Simulation summary

When the (001) orthorhombic Hf-Pt-Pd compound HfPtPd2 surface (Cmcm) (d_slab = 4.6 Å) is calculated with HSE12s, the computed electronic band gap is 0.0 eV.
We ran v2-sregTM on tetragonal Zr-Ga-Al compound ZrGaAl2 (I4/mmm) and found that its DOS within ~0.4 eV of EF is 0.327 states/eV per atom.
When a neutral palladium vacancy (site 1 of 3) in monoclinic palladium nickel selenide (PdNi2Se2) (C2/m) (40-atom simulation cell) is calculated with DFT-HSE06, the DOS within ~0.4 eV of EF is 0.531 states/eV per atom.
We ran r2SCAN+D3(BJ) on a free-standing 2D crystal of monoclinic SnPtSSe3 (Cm) (1 layer thick) (remark: doubtful) and found that its ionisation energy is 6.0 eV.